First-principles data

[mTASK] monoclinic Li8TeSe3O16 (P2), neutral lithium vacancy (site 5 of 5), 28 atoms/cell (remark: doubtful: the cell, or its vacuum, may be too small for this result): maximum spin magnetic moment on a single atom = 0.472 Bohr magnetons
[Hartree-Fock] hexagonal FrMnBr3 (P6_3/mmc) (remark: not the ground state): maximum spin magnetic moment on a single atom = 4.803 Bohr magnetons
[rMS-RPBEl] tetragonal KMoPO5Cl(100) surface (P4/nmm), film thickness 6.4 Å: maximum spin magnetic moment on a single atom = 0.866 Bohr magnetons
[hybrid DFT (HSE06)] BaSrSe2O6 (R-3), neutral H interstitial, 30-atom cell (remark: doubtful: differences from other cells or methods may come from unequal k-meshes, smearings or other settings): maximum spin magnetic moment on a single atom = 0.171 Bohr magnetons
[SCAN+rVV10] monoclinic CaV2O5 (P2_1/m): maximum spin magnetic moment on a single atom = 0.986 Bohr magnetons
[DFT (r2SCAN)] orthorhombic CuGaSiO4 (I2_12_12_1), neutral copper vacancy, 28 atoms/cell (remark: doubtful): maximum spin magnetic moment on a single atom = 0.308 Bohr magnetons
[PBEsol+SOC] CaFeTeO6 (P312): maximum spin magnetic moment on a single atom = 1.734 Bohr magnetons, maximum absolute local orbital moment = 0.092 Bohr magnetons
[DFT (r2SCAN)] monoclinic Mg2Sc2MnS6(110) surface (C2/m), film thickness 10.4 Å: maximum spin magnetic moment on a single atom = 4.404 Bohr magnetons